crystal; symmetry; functional; remark; formation enthalpy [eV atom⁻¹]
Fe3Pt2Pd5; P4/mmm, tetragonal; WC; doubtful: it includes the strain energy of another functional's geometry; -0.1
γ-Na2UF6; -; r²SCAN-L; -; -3.5